Computed values

formula	system	method	remark	result
α-cristobalite SiO2(101) with 4.9 single silanols per nm²	reaction O-InMe2* + O3 → O-InMe(CH2-OOOH)* (oxidant's insertion; following O-H* + InMe3 → O-InMe2* + CH4; the grafted In is bonded to one O and one OH of the surface), 1.63 nm² cell	r2SCAN+rVV10	not checked against measurements; an electron probably moves on adsorption; the surface has already gained unpaired spins	pre-reaction adsorption energy, negative when bound -0.82 eV
amorphous InGaZnO4 of low density (5.24 g/cm³)	In atom (bonded to 5 O; to 6 O without the defect; 2.34 Å from the defect) at an O vacancy (charge 0; the missing O was bonded to 2 In and 2 Zn; nearest metals In at 1.5 Å, Zn at 2.3 Å, In at 2.3 Å, Zn at 3.3 Å and Ga at 3.4 Å)	DFT-r2SCAN	such values missed their lab check, which had only other elements; a learned potential made the glass	¹¹⁵In quadrupole coupling C_Q (eQV_zz/h) -129 MHz; quadrupole asymmetry parameter η 0.56
Si(100)-(2×1) passivated with one Cl per dimer atom (two per dimer)	etch step (*Si)SiCl3 + Cl(g) → *Si• + SiCl4(g) (Cl• breaking the last Si-Si back bond; once the site has reacted with 2 Cl2), 1.18 nm² cell	HSE06-D3(BJ)//r2SCAN+rVV10	this method missed its lab check on barriers; includes the strain of a crowded layer; its electronic state is in doubt; semilocal DFT tends to lower or remove radicals' barriers	reverse activation barrier relative to the adsorbed products 4.93 eV
bare ruthenium(0001)	reaction CoCp(CO)2 → Co(C5H5)(CO)* + CO* (CoCp(CO)2 = dicarbonyl(cyclopentadienyl)cobalt), 1.01 nm² cell	r2SCAN+rVV10	not checked against measurements	reaction energy before product desorption, relative to the separated reactants -4.20 eV
monoclinic hafnia	vacancy-vacancy pair (V_O–V_O), charge -3, spin 1/2, on the O site with 4 Hf at a mean 2.20 Å and the O site with 4 Hf at a mean 2.20 Å, about Ci symmetry, nucleus: O with 3 Hf at 2.03 to 2.12 Å, 5.14 Å from the atom with the most spin, mean of 2 alike	r2SCAN on HSE06 geometries	-	¹⁷O quadrupole coupling constant -0.88 MHz; net unpaired spin inside the atomic Voronoi polyhedron 0.005 electrons